Calculated properties

## orthorhombic HoLa3O4Te2 (Amm2), temperature: 300
r2SCAN results
lattice contribution to the c-axis thermal conductivity at 300 K from Boltzmann transport theory at the r2SCAN level: 1.86 W/(m·K)

## rhombohedral Al3B4O12Tl (R32), temperature: 300
r2SCAN results
lattice contribution to the c-axis thermal conductivity at 300 K from Boltzmann transport theory at the r2SCAN level: 9.85 W/(m·K)

## FrUTaO6 (P21), temperature: 300
r2SCAN results
lattice contribution to the c-axis thermal conductivity at 300 K from Boltzmann transport theory at the r2SCAN level: 1.40 W/(m·K)

## Pb3SnSiS7 (P63), temperature: 300
r²SCAN+rVV10 results
lattice contribution to the c-axis thermal conductivity at 300 K from Boltzmann transport theory at the r2SCAN level: 0.97 W/(m·K)

## orthorhombic Nd3O7Ta (C222_1), temperature: 300
r2SCAN results
lattice contribution to the c-axis thermal conductivity at 300 K from Boltzmann transport theory at the r2SCAN level: 4.21 W/(m·K)

## AsGa
r2SCAN results
lattice contribution to the c-axis thermal conductivity at 300 K from Boltzmann transport theory at the r2SCAN level: 44.24 W/(m·K)
experiment: thermal conductivity = 0.46 W/(cm K) (300 K)

## Li2Zn3Mo4N8 (R-3m), temperature: 300
r2SCAN results
lattice contribution to the c-axis thermal conductivity at 300 K from Boltzmann transport theory at the r2SCAN level: 1.61 W/(m·K)

## trigonal Ga5HfO14Sm3 (P3), temperature: 300
r2SCAN results
lattice contribution to the c-axis thermal conductivity at 300 K from Boltzmann transport theory at the r2SCAN level: 1.77 W/(m·K)

## NaCdVO4 (Cmcm), temperature: 300
r2SCAN results
lattice contribution to the c-axis thermal conductivity at 300 K from Boltzmann transport theory at the r2SCAN level: 2.79 W/(m·K)

## hexagonal AgDy3Se7Si (P6_3), temperature: 300
r²SCAN+rVV10 results
lattice contribution to the c-axis thermal conductivity at 300 K from Boltzmann transport theory at the r2SCAN level: 1.57 W/(m·K)

## cubic H2Sr (Fm-3m), temperature: 300
r2SCAN results
lattice contribution to the c-axis thermal conductivity at 300 K from Boltzmann transport theory at the r2SCAN level: 17.06 W/(m·K)

## zincblende GaN, temperature: 300
r2SCAN results
lattice contribution to the c-axis thermal conductivity at 300 K from Boltzmann transport theory at the r2SCAN level: 223.96 W/(m·K)
experiment: GaN (P63mc): thermal conductivity = 2 W/(cm K) (single crystal, 1e+18 carriers per cm³, along c, 298 K, n-type, laser flash)

## NdAgTe2 (P21212), temperature: 300
r2SCAN results
lattice contribution to the c-axis thermal conductivity at 300 K from Boltzmann transport theory at the r2SCAN level: 0.63 W/(m·K)

## LiBeAs (P4/nmm), temperature: 300
r2SCAN results
lattice contribution to the c-axis thermal conductivity at 300 K from Boltzmann transport theory at the r2SCAN level: 4.74 W/(m·K)

## AlN (F-43m), temperature: 300
r2SCAN results
lattice contribution to the c-axis thermal conductivity at 300 K from Boltzmann transport theory at the r2SCAN level: 313.13 W/(m·K)
experiment: AlN (wurtzite, P63mc): thermal conductivity = 2.5 W/(cm K) (single crystal, 300 K)

## tetragonal LaO4V (I4_1/amd), temperature: 300
r2SCAN results
lattice contribution to the c-axis thermal conductivity at 300 K from Boltzmann transport theory at the r2SCAN level: 10.05 W/(m·K)

## LiNbO3-type O3TiZn, temperature: 300
r2SCAN results
lattice contribution to the c-axis thermal conductivity at 300 K from Boltzmann transport theory at the r2SCAN level: 5.71 W/(m·K)

## omeiite (As2Os), temperature: 300
r2SCAN results
lattice contribution to the c-axis thermal conductivity at 300 K from Boltzmann transport theory at the r2SCAN level: 30.99 W/(m·K)

## rhombohedral Li2Mo2N4Zn (R-3m), temperature: 300
r2SCAN results
lattice contribution to the c-axis thermal conductivity at 300 K from Boltzmann transport theory at the r2SCAN level: 3.23 W/(m·K)

## rhombohedral Al2As2Sr (R-3m), temperature: 300, grain: 50
r2SCAN results
lattice contribution to the c-axis thermal conductivity at 300 K from Boltzmann transport theory at the r2SCAN level: 9.71 W/(m·K)
fraction of bulk lattice thermal conductivity retained at a grain size of 50 nm at 300 K (r2SCAN): 53 %

## SmTaO4 (P2/c), temperature: 300
r2SCAN results
lattice contribution to the c-axis thermal conductivity at 300 K from Boltzmann transport theory at the r2SCAN level: 8.49 W/(m·K)